Task: estimate the PBEsol result for InAu₂Sb (space group No. 166) (remark: without LO-TO splitting).
Answer: highest optical phonon frequency at Γ 125 cm⁻¹

Task: estimate the r2SCAN result for PbMg₃SeTe₃ (space group No. 156).
Answer: E_f -0.93 eV atom⁻¹

Task: estimate the PET-OMAD-S (machine-learned potential) result for NbMo (space group No. 65).
Answer: V/N 16.3 Å³ per atom

Task: estimate the HSE03 result for NbZn₂ (space group No. 71) (in the unit cell of NbPd₂).
Answer: calculated band gap Eg 0.00 eV